When the scandium niobium arsenide ScNbAs2 (space group No. 187) (at 2.5 GPa) is calculated with HSE06, the calculated energy band gap is 0.00 eV.
When SnSiO4 (space group No. 109) (+1% uniaxial strain along [001]) is calculated with mBJ, the calculated energy band gap is 3.70 eV.